Calculated properties

r2SCAN gives YScPt₂Ga₂ in P3̄m1 a free-carrier plasma frequency of 5.1 eV, a root mean square electron velocity on the Fermi surface of 0.63 ×10⁶ m/s, a logarithmic average phonon frequency ω_log of 8.5 meV, a ħω̄_2 of 13 meV, a product λ⟨ω²⟩ of electron-phonon coupling strength and mean-square phonon energy of 95 meV² and a phonon energy at 50% of the integrated e-ph coupling strength λ of 8.3 meV. r2SCAN predicts that ScTe (scandium monotelluride) in P6₃/mmc has a free-carrier plasma frequency of 2.3 eV, a root mean square electron velocity on the Fermi surface of 0.27 ×10⁶ m/s, a N(EF) for both spins of 0.68 per eV per atom, an electron-phonon interaction constant λel-ph of 0.38, an electron-phonon coupling parameter for transport of 0.44 and a median phonon energy weighted by α_tr²F(ω)/ω of 16 meV. PBEsol+SOC predicts that Hf₂PSe₂ in R3̄m has an a-axis plasma energy of 4.7 eV and a plasma energy along the c axis of 1.7 eV. r2SCAN predicts that YNi₆Si₄ in P6̄m2 has a free-carrier plasma frequency of 3.5 eV, a root mean square electron velocity on the Fermi surface of 0.34 ×10⁶ m/s, a N(EF) for both spins of 0.52 per eV per atom, an electron-phonon interaction constant λel-ph of 0.29, an electron-phonon coupling parameter for transport of 0.30 and a median phonon energy weighted by α_tr²F(ω)/ω of 22 meV. r2SCAN predicts that Ir₂NbAl in P4/mmm has an a-axis plasma energy of 6.8 eV and a plasma energy along the c axis of 6.9 eV. PBEsol+SOC predicts that Y₂RuIrIn in Imm2 has an a-axis plasma energy of 3.0 eV, an ωp (E ∥ b) of 3.0 eV and a plasma energy along the c axis of 2.9 eV. PBEsol predicts that Co4Ga in I4/m has an ωp for majority-spin electrons of 4.6 eV, a density of states at the Fermi energy in the majority spin channel of 0.22 per eV per atom, an electron-phonon coupling strength in the majority-spin channel of 0.14, an electron–phonon transport coupling constant λtr for majority-spin carriers of 0.16, a minority-spin plasma energy of 2.3 eV and a density of states at the Fermi energy in the minority spin channel of 1.35 per eV per atom. PBEsol+SOC gives Ba₂PtIrN₂ in Pmmm a free-carrier plasma frequency of 4.4 eV, a root mean square electron velocity on the Fermi surface of 0.71 ×10⁶ m/s, a N(EF) for both spins of 0.30 per eV per atom, an electron-phonon interaction constant λel-ph of 0.12, an electron-phonon coupling parameter for transport of 0.13 and a median phonon energy weighted by α_tr²F(ω)/ω of 16 meV.